{"formula": "rhombohedral NaLiTaNbO6", "sg": "R3", "xc": "PBE0@PBE", "theoretical lowest direct bandgap [eV]": 5.824}
{"formula": "tetragonal Cs2SrGeI6", "sg": "P4/mmm", "case": "P = 1.5 GPa", "xc": "HSEsol", "theoretical lowest direct bandgap [eV]": 1.793}